DFT results

Q: What does PBE0-D3(BJ)//ωB97X-D3(BJ) give for the reactant complex of the gas-phase ligand exchange PtH2(MeCp)(CH3) + BH3 → PtH3(MeCp) + BH2CH3 (singlet) (remark: not checked against measurements)?
A: The enthalpy at 298 K relative to the separated reactants is -53.9 kJ/mol.

Task: estimate the r2SCAN-D4//ωB97X-D3(BJ) result for the reactant complex of the gas-phase oxidative addition Ir(acac)(cod) + N2H4 → Ir(acac)(NH2)2(cod) (singlet; acac: acetylacetonate, cod: 1,5-cyclooctadiene) (remark: not checked against measurements).
Answer: enthalpy at 298 K relative to the separated reactants -19.9 kJ/mol

Task: estimate the r2SCAN-D4//ωB97X-D3(BJ) result for the reactant complex of the gas-phase protolysis Zr(N(CH3)2)4 + HCOOH → Zr(N(CH3)2)3(HCOO) + HN(CH3)2 (singlet) (remark: not checked against measurements).
Answer: enthalpy at 298 K relative to the separated reactants -52.2 kJ/mol

Task: estimate the PBE0-D3(BJ)//ωB97X-D3(BJ) result for the initial complex of NiHCl with BH3 on the gas-phase ligand-exchange pathway to NiH2 + BH2Cl (triplet) (remark: not checked against measurements).
Answer: enthalpy at 298 K relative to the separated reactants -229.5 kJ/mol

Task: estimate the ωB97M-V//ωB97X-D3(BJ) result for an intermediate of the gas-phase ligand exchange PtH(MeCp)(CH3)2 + AlH3 → PtH2(MeCp)(CH3) + AlH2(CH3) (singlet, with both the old and the new bonds) (remark: not checked against measurements).
Answer: enthalpy at 298 K relative to the separated reactants -23.8 kJ/mol

Q: What does PW6B95-D3(BJ)//ωB97X-D3(BJ) give for the initial complex of SiHCl2CH3 with Al(CH3)3 on the gas-phase ligand-exchange pathway to SiHCl(CH3)2 + Al(CH3)2Cl (singlet) (remark: not checked against measurements)?
A: The enthalpy at 298 K relative to the separated reactants is -28.6 kJ/mol.

Task: estimate the PW6B95-D3(BJ)//ωB97X-D3(BJ) result for the reactant complex (RC) for the insertion reaction MoI4 + SiF2 → Mo(SiF2I)I3 in the gas phase (triplet) (remark: not checked against measurements).
Answer: enthalpy at 298 K relative to the separated reactants -20.3 kJ/mol

Task: estimate the PBE0-D3(BJ)//ωB97X-D3(BJ) result for the reactant complex of the gas-phase oxidative addition MoHCp(CO)2 + Si2H6 → MoH(SiH3)2Cp(CO)2 (singlet) (remark: not checked against measurements).
Answer: enthalpy at 298 K relative to the separated reactants -157.0 kJ/mol

Task: estimate the PW6B95-D3(BJ)//ωB97X-D3(BJ) result for the product complex of the gas-phase abstraction Co(tmeda)Cl2 + O → Co(CH3N(CH2)CH2CH2N(CH3)CH3)Cl2 + OH (quartet; tmeda: tetramethylethylenediamine) (remark: not checked against measurements).
Answer: enthalpy at 298 K relative to the separated reactants -316.9 kJ/mol

Q: What does r2SCAN-D4//ωB97X-D3(BJ) give for the product complex of the gas-phase protolysis InCp + HCl → InCl + CpH (singlet) (remark: not checked against measurements)?
A: The enthalpy at 298 K relative to the separated reactants is -56.6 kJ/mol.

Task: estimate the r2SCAN-D4//ωB97X-D3(BJ) result for the product complex of the gas-phase protolysis Rh(CH2CHCHCH2)Cp + HBr → Rh(CH2CHCHCH2)Br + CpH (singlet) (remark: not checked against measurements).
Answer: enthalpy at 298 K relative to the separated reactants -44.3 kJ/mol

Q: What does ωB97M-V//ωB97X-D3(BJ) give for the reactant complex of the gas-phase protolysis Mo(N(CH3)2)4 + CH3CH(CH3)OH → Mo(CH3CH(CH3)O)(N(CH3)2)3 + HN(CH3)2 (singlet) (remark: not checked against measurements)?
A: The enthalpy at 298 K relative to the separated reactants is -27.1 kJ/mol.